Within DD-RSH-CAM, the point defect Nb_Te in beta-tellurium dioxide (remark: further charges may be stable) is found to have a transition level above valence band (+1/-1) of 2.93 eV and a transition level below conduction band (+1/-1) of 1.12 eV. Interstitial Nb in SrNb2O6 [P21/c] was studied in DD-RSH-CAM (remark: further charges may be stable), where its transition level above valence band (+5/+3) equals 3.96 eV, its transition level below conduction band (+5/+3) equals 1.66 eV, its transition level above valence band (+3/+2) equals 4.30 eV, its transition level below conduction band (+3/+2) equals 1.32 eV, its transition level above valence band (+2/+1) equals 4.51 eV and its transition level below conduction band (+2/+1) equals 1.10 eV.